Computed values

Calculations on Al$_2$Pd$_7$Sr$_3$ in C2/m, monoclinic with r2SCAN yield a mean density of states in a window of roughly ±0.4 eV centred on E$_F$ of 0.368 states/eV per atom.
Calculations on NTi$_3$Zn in P6$_3$/mmc, hexagonal with PBEsol (remark: without LO-TO splitting) yield a highest phonon wavenumber at q = 0 (without LO–TO splitting) of 823 cm^-1.
With HSE06+D3(BJ), we obtain for ReW2TaSe8 in Pmm2 a magnetic moment per atom of 0.03 Bohr magnetons per atom.
With r2SCAN, we obtain for MgZn5S3Se3 in Pm a length of lattice vector a of 6.827 angstrom, a unit cell dimension b of 3.932 angstrom and a c of 9.670 angstrom.
With r²SCAN+SOC, we obtain for Zr4AlIn in Amm2 a mean density of states in a window of roughly ±0.4 eV centred on E$_F$ of 0.884 states/eV per atom.
Calculations on a P-for-Se substitution (6-fold site) in Nb$_3$Se$_4$ in P6$_3$/m, hexagonal (on 1 of 24 sublattice sites) with r²SCAN+SOC (remark: doubtful: it includes the strain energy of another functional's geometry) yield a substitutional energy of 0.11 eV.
With r²SCAN+SOC, we obtain for the (11$\bar{2}$0) surface plane of C40 NbSi$_2$ (4.0 Å slab) (remark: doubtful: it includes the strain energy of another functional's geometry) an E$_{surf}$ of 2.10 J/m^2.
Calculations on an In-for-Zn substitution (site 2 of 4) in Hg$_3$Te$_7$Zn$_4$ in P1, triclinic (on 1 of 8 sublattice sites) with AM05 (remark: doubtful: it includes the strain energy of another functional's geometry) yield a substitutional energy of 0.72 eV.